First-principles data

crystal	symmetry	case	theory	remark	result
triclinic ZnPbSn2P3Sb	P1	+1% biaxial strain in the (100) plane	DFT-PBEsol	-	average volume per atom 27 Å^3/atom
tetragonal La2Co2O3S2	I4/mmm	-	optB88-vdW	not the ground state	density of electronic states g(E) within roughly 0.2 eV on either side of the Fermi level 0.569 states/eV per atom; spin polarization near E_F -28.75 %; maximum local spin moment 2.195 μ_B
tetragonal Sc3Co2Ga	P4/mmm	-	DFT-PBEsol	-	C13 81.67 GPa; C33 137.3 GPa; C44 60.53 GPa; maximum local spin moment 0.516 μ_B; ν_VRH 0.290; polycrystalline longitudinal elastic wave velocity v_l 5.597 km/s
orthorhombic Sn7C	Pmm2	-	SCAN	doubtful: it includes the strain energy of another functional's geometry	formation enthalpy 0.4 eV/atom
orthorhombic Ti2Rh2Co3Ni	Fmmm	-1.2% uniaxial strain along [001]	PET-MAD-S 1.6 (machine-learned potential)	-	minimum optical phonon frequency ω_min at the Γ point (imaginary modes negative) 95.86 cm-1
tetragonal Pt2AuIn	P4/mmm	-	HISS	-	minimum optical phonon frequency ω_min at the Γ point (imaginary modes negative) 94.35 cm-1
tetragonal FePt4Ni4	I4/mmm	-	MACE-MPA-0 (machine-learned potential)	-	average volume per atom 13 Å^3/atom
KGaSe2	I-42d	-	r²SCAN+D3(BJ)	-	average volume per atom 28 Å^3/atom